## In2SeS (space group R3m), sheet, 4 layers
r2SCAN+rVV10 results
calculated smallest direct gap: 1.186 eV